{"compound": "orthorhombic HgAuSI", "space_group": "No. 57", "method": "r2SCAN+rVV10", "magnetic moment [μB per atom]": 0.00}